First-principles data

formula; case; theory; remark; reaction threshold energy from thermochemistry at 0 K [eV]
TaCl2I⁻ + Cl dissociation channel of electron attachment to an isolated TaCl3I molecule; -; CCSD(T)//ωB97X-D3(BJ); not checked against measurements; 2.78
gas-phase dissociative ionization e⁻ + AlH(OSiMe3) → AlH⁺ + OSiMe3 + 2 e⁻; -; B2GP-PLYP-D3(BJ)//ωB97X-D3(BJ); not checked against measurements; 12.52
the gas-phase dissociative electron attachment e⁻ + nPrCOOH → nPr + HOCO⁻; parent molecule: butyric acid; B2GP-PLYP-D3(BJ)//ωB97X-D3(BJ); not checked against measurements; 2.53
reaction NbI3(g) + e⁻ → NbI2⁺(g) + I⁻(g) + e⁻; -; r²SCAN-D4//ωB97X-D3(BJ); not checked against measurements; 7.57
the gas-phase ion-pair formation e⁻ + BCl3(PH3) → BCl2(PH3)⁺ + Cl⁻ + e⁻; -; CCSD(T)//ωB97X-D3(BJ); not checked against measurements; 7.04
gas-phase dissociative electron attachment e⁻ + GeH2(iPr) → GeH2 + iPr⁻; -; ωB97M-V//ωB97X-D3(BJ); not checked against measurements; 2.08
gas-phase dissociative electron attachment e⁻ + Nb(NtBu)H → NbH + NtBu⁻; -; ωB97M-V//ωB97X-D3(BJ); "not checked against measurements; unsure, as CCSD(T) disagrees"; 4.99
the gas-phase dissociative electron attachment e⁻ + GeH(SiH3) → GeH + SiH3⁻; -; B2GP-PLYP-D3(BJ)//ωB97X-D3(BJ); not checked against measurements; 1.17
gas-phase ion-pair formation e⁻ + SiCpF3 → SiCpF2⁺ (rearranged) + F⁻ + e⁻; -; ωB97M-V//ωB97X-D3(BJ); not checked against measurements; 10.21
HfFCl⁻ + Cl dissociation channel of electron attachment to an isolated HfFCl2 molecule; -; CCSD(T)//ωB97X-D3(BJ); not checked against measurements; 3.93
VO2⁻ + F dissociation channel of electron attachment to an isolated VO2F molecule; -; B2GP-PLYP-D3(BJ)//ωB97X-D3(BJ); not checked against measurements; 4.35
the gas-phase dissociative electron attachment e⁻ + MgEt(OH) → MgEt + OH⁻; -; PBE0-D3(BJ)//ωB97X-D3(BJ); not checked against measurements; 2.86
electron-induced cleavage of a free Ru(CO)4 molecule into neutral Ru(CO)3, the CO⁺ fragment ion and 2 outgoing electrons; -; B2GP-PLYP-D3(BJ)//ωB97X-D3(BJ); not checked against measurements; 15.84
gas-phase ion-pair formation e⁻ + MoO2(NEt2) → MoO2⁻ + NEt2⁺ (rearranged) + e⁻; -; B2GP-PLYP-D3(BJ)//ωB97X-D3(BJ); not checked against measurements; 7.23
gas-phase dissociative electron attachment e⁻ + c-C5F10 → C5F9⁻ (SMILES F[C]1C(F)(F)C(F)(F)C(F)(F)C1(F)F) + F; parent molecule: decafluorocyclopentane; B2GP-PLYP-D3(BJ)//ωB97X-D3(BJ); not checked against measurements; 1.54
the gas-phase dissociative electron attachment e⁻ + MoH2Cl3 → MoH2Cl2⁻ + Cl; -; CCSD(T)//ωB97X-D3(BJ); not checked against measurements; 0.84
gas-phase ion-pair formation e⁻ + MoO2Cl2(OMe2) → MoOCl2(OMe2)⁺ + O⁻ + e⁻; -; PBE0-D3(BJ)//ωB97X-D3(BJ); not checked against measurements; 11.48
the gas-phase ion-pair formation e⁻ + AlS → Al⁺ + S⁻ + e⁻; -; PBE0-D3(BJ)//ωB97X-D3(BJ); not checked against measurements; 8.21
gas-phase dissociative electron attachment e⁻ + AlH2(tBu) → AlH2 + tBu⁻; -; B2GP-PLYP-D3(BJ)//ωB97X-D3(BJ); not checked against measurements; 3.00
gas-phase ion-pair formation e⁻ + [Cu(iPr-amd)]2 → Cu(iPr-amd)⁺ + Cu(iPr-amd)⁻ (rearranged) + e⁻; iPr-amd: N,N'-diisopropylacetamidinato; ωB97M-V//ωB97X-D3(BJ); not checked against measurements; 10.02
the gas-phase dissociative electron attachment e⁻ + TiF4(NHMe2) → TiF3(NHMe2)⁻ + F; -; r²SCAN-D4//ωB97X-D3(BJ); "not checked against measurements; a ground state's spin is unsure"; 5.78
the gas-phase dissociative electron attachment e⁻ + Ta(OEt)2 → Ta(OEt)⁻ + OEt; -; r²SCAN-D4//ωB97X-D3(BJ); "not checked against measurements; a ground state's spin is unsure; a structure keeps a stray imaginary mode"; 4.97
gas-phase dissociative electron attachment e⁻ + SiEtCl3 → SiCl3⁻ + C2H5; -; CCSD(T)//ωB97X-D3(BJ); not checked against measurements; 0.99
gas-phase dissociative electron attachment e⁻ + InHMe2 → InMe2 + H⁻; -; ωB97M-V//ωB97X-D3(BJ); not checked against measurements; 2.29
gas-phase dissociative ionization e⁻ + SnMe(SiH3) → SnMe⁺ + SiH3 + 2 e⁻; -; CCSD(T)//ωB97X-D3(BJ); not checked against measurements; 8.95
gas-phase ion-pair formation e⁻ + Ir(thd)(CO)2 → Ir(CO)2⁻ + thd⁺ (rearranged) + e⁻; thd: 2,2,6,6-tetramethyl-3,5-heptanedionato; r²SCAN-D4//ωB97X-D3(BJ); not checked against measurements; 8.61
F⁻ formation from gas-phase SrF by electron attachment with loss of atomic Sr; -; B2GP-PLYP-D3(BJ)//ωB97X-D3(BJ); not checked against measurements; 2.13
the gas-phase dissociative ionization e⁻ + Ga(CF3)2 → Ga(CF3)⁺ + CF3 + 2 e⁻; -; r²SCAN-D4//ωB97X-D3(BJ); not checked against measurements; 9.57
electron-impact ion-pair formation from gas-phase Ru(NH2) giving Ru⁺ + NH2⁻; -; B2GP-PLYP-D3(BJ)//ωB97X-D3(BJ); "not checked against measurements; an atom's spin-orbit lowering may be too small"; 9.15
gas-phase ion-pair formation e⁻ + SiH(NHtBu) → Si(NHtBu)⁺ + H⁻ + e⁻; -; r²SCAN-D4//ωB97X-D3(BJ); not checked against measurements; 8.77
loss of O⁻ from NbOCl3 on gas-phase electron attachment to leave neutral NbCl3; -; B2GP-PLYP-D3(BJ)//ωB97X-D3(BJ); not checked against measurements; 6.38
gas-phase DEA pathway from Ru(PF3)2 to the fragment anion PF3⁻ and its neutral counterpart Ru(PF3); -; r²SCAN-D4//ωB97X-D3(BJ); "not checked against measurements; a ground state's spin is unsure"; 2.04